[PET-OMat-S (machine-learned potential)] SnGeSSe in Pmmn, (100) surface, 8.0 Å film: γ_surf = 0.18 J/m2
[r²SCAN+D3(BJ)] PtPd₂Cu in Cmcm, (001) facet, 5.7 Å thin film: near-Fermi-level density of states (DOS, window half-width ≈ 0.2 eV) = 1.443 states/eV per atom
[HSE06] Fe₂PdNi in I4/mmm, (100) facet, 9.0 Å thin film (remark: doubtful: the cells may be in different spin or electronic states, so their differences needn't come from the stated change): near-Fermi-level density of states (DOS, window half-width ≈ 0.2 eV) = 0.364 states/eV per atom, degree of spin polarisation around E_F = -35.37 %
[PET-OMat-S+D3(BJ) (machine-learned potential)] RbAlS₂ in C2: modulus of rigidity (Hill average) = 4.67 GPa, E_Hill = 12.54 GPa, isotropic Poisson ratio (VRH) = 0.342
[PBEsol+D3(BJ)] Na₃TeH in Pm-3m, Bi incorporated on the Te sublattice, site fraction 1/8: cell spin magnetic moment = 1 Bohr magnetons, max. atomic spin moment m_s = 0.221 Bohr magnetons
[PBEsol] HgPo in P3₁21: elastic tensor component C44 = 14.97 GPa, isotropic Poisson ratio (VRH) = 0.297, polycrystalline P-wave velocity = 1.995 km s⁻¹, shear sound speed (polycrystalline) = 1.073 km s⁻¹, Debye temperature Θ_D from the average sound velocity = 112.5 K
[PBEsol] YSeO₃F in P2₁/m, (010) facet, 10.5 Å thin film: γ_surf = 0.45 J/m2
[r2SCAN] ZrNiGe in P6₃mc, (10-10) facet, 7.1 Å thin film: γ_surf = 2.35 J/m2
[HISS] Cu₃Sn in P6₃/mmc, (10-10) facet, 9.5 Å thin film (remark: doubtful: the k-mesh, or the interpolation on it, may be too coarse): work function = 4.38 eV
[PET-MAD-S 1.6 (machine-learned potential)] FrLi2As in Pmmn: modulus of rigidity (Hill average) = 9.57 GPa, E_Hill = 24.65 GPa, isotropic Poisson ratio (VRH) = 0.287, polycrystalline P-wave velocity = 2.612 km s⁻¹, shear sound speed (polycrystalline) = 1.428 km s⁻¹, Debye temperature Θ_D from the average sound velocity = 156.9 K
[HSE06] Ga₆Al₂As₇Sb in Pmm2, Se incorporated on the As sublattice (site 3 of 4), site fraction 1/14: computed largest spacing between adjacent energy levels near the Fermi level = 1.130 eV, computed E_LUMO − E_HOMO = 0.000 eV
[rev-vdW-DF2] Sr₂Rh₃Sn in R-3m, Pb incorporated on the Sn sublattice, site fraction 1/4: near-Fermi-level density of states (DOS, window half-width ≈ 0.4 eV) = 0.749 states/eV per atom
[r2SCAN] SrCaMg₈Ge₆ in I4/mmm: computed energy band gap = 0.00 eV
[LDA] Ti₆Sn₂O in Fm-3m: near-Fermi-level density of states (DOS, window half-width ≈ 0.4 eV) = 1.160 states/eV per atom
[HSE12s+SOC] CoI₃ in R-3, 2D sheet, 1L nanosheet: computed lowest direct bandgap = 1.623 eV
[PBEsol] Zr4VCN4 in I4mm, (110) surface, 6.8 Å film: total magnetic moment per atom = 0.07 Bohr magnetons per atom
[PBEsol] MgPt4Ni4 in I4/mmm: volume per atom = 13.1 Å^3/atom
[PBEsol] CaMnGe₂O₇ in C2, Pb incorporated on the Ge sublattice, site fraction 1/6: energy of substitution = 3.33 eV
[PBEsol] Th₂NSbO in I-4m2, (100) facet, 12.0 Å thin film: average nearest-neighbor distance ⟨d_NN⟩ = 2.473 Å, height difference between the highest and lowest nuclei in the film = 10.04 Å, shortest interatomic distance d_min = 2.164 Å
[BEEF-vdW] monoclinic In₂Ge₂O₇, Ta incorporated on the Ge sublattice, site fraction 1/8 (remark: doubtful: it includes the strain energy of another functional's geometry): energy of substitution = -3.29 eV
[PBEsol] rock salt BaO, Cs incorporated on the Ba sublattice, site fraction 1/27: computed largest spacing between adjacent energy levels near the Fermi level = 1.930 eV, computed E_LUMO − E_HOMO = 0.000 eV [experiment: undoped BaO (Fm-3m): band gap 3.8 eV]
[optPBE-vdW] YScAsTe in R3m, (11-20) facet, 6.0 Å thin film: computed energy band gap = 0.00 eV
[r²SCAN+D3(BJ)-ATM] Sc₆ReO₁₂ in R-3: computed largest spacing between adjacent energy levels near the Fermi level = 2.027 eV, computed E_LUMO − E_HOMO = 0.432 eV
[PBEsol] Mg₄Y₃Cu₂, slab model of the (001) surface, with a thickness of about 8 Å, orientation given in the ordered crystal's own axes: a = 3.546 Å, b = 15.46 Å, average nearest-neighbor distance ⟨d_NN⟩ = 2.817 Å, thickness between the outermost atoms = 5.434 Å
[MACE-MPA-0 (machine-learned potential)] IrNi5 in P-62m, (10-10) surface, 11.3 Å film: γ_surf = 2.36 J/m2
[r2SCAN] Zr2WSi2 in P4/mbm, (100) surface, 6.7 Å film: near-Fermi-level density of states (DOS, window half-width ≈ 0.2 eV) = 0.867 states/eV per atom
[PBEsol] In₅Ga₃P₆Sb₂ in Fmm2, Sn incorporated on the In sublattice (next to 4 P), site fraction 1/10 (remark: doubtful): energy of substitution = 0.79 eV
[r2SCAN] ordered Ga₀.₆Al₀.₄As in I-4m2, (100) facet, 6.0 Å thin film: average nearest-neighbor distance ⟨d_NN⟩ = 2.439 Å, height difference between the highest and lowest nuclei in the film = 4.488 Å, shortest interatomic distance d_min = 2.415 Å
[RS-DDH] Pb3Ti2SnO9 in Pmm2, S substituting for O (site 6 of 6), 1 in 18: computed largest spacing between adjacent energy levels near the Fermi level = 2.606 eV, computed E_LUMO − E_HOMO = 2.606 eV
[HSE06] Mg3Zn8Al in R3m, Ge substituting for Al, 1 in 4 (remark: doubtful): near-Fermi-level density of states (DOS, window half-width ≈ 0.4 eV) = 0.219 states/eV per atom
[PET-OMat-S (machine-learned potential)] Zr₃PtPd₂Al₃ in P-62m, (10-10) facet, 6.0 Å thin film: γ_surf = 1.73 J/m2
[r²SCAN+D4] GaAlSe3 in Cmc21, sheet, 2 layers: computed energy band gap = 2.43 eV